When a Zn atom (bonded to 4 O; 2.51 Å from the defect) at interstitial H (charge +1; as a hydroxyl; nearest metals Zn at 2.3 Å, Zn at 2.5 Å, Zn at 2.5 Å, Zn at 2.6 Å and Zn at 2.7 Å) in Ga-Zn-O in the amorphous phase (Ga:Zn at. ratio 1:5) is calculated with LAK on r2SCAN geometries (remark: such values missed their lab check; a learned potential made the glass), the C_Q(⁶⁷Zn) is 11.5 MHz. We ran DFT-r2SCAN on a Zn atom (bonded to 4 O; 2.91 Å from the defect) at an O vacancy holding two H (charge 0; as two H on metals; the missing O was bonded to 2 In and 2 Zn; nearest metals Zn at 2.1 Å, Zn at 2.1 Å, In at 2.2 Å, In at 2.8 Å and Zn at 3.2 Å) in In-Zn-O in the amorphous phase (In:Zn at. ratio 1:5) (remark: such values missed their lab check; a learned potential made the glass) and found that its C_Q(⁶⁷Zn) is 15.0 MHz and its electric field gradient asymmetry parameter is 0.15. When a Zn atom (bonded to 4 O at 1.89 to 2.07 Å) in amorphous In-Zn oxide (In:Zn = 1:2) (defect-free, quenched sample 6) is calculated with LAK on r2SCAN geometries (remark: such values missed their lab check; a learned potential made the glass), the C_Q(⁶⁷Zn) is 27.9 MHz.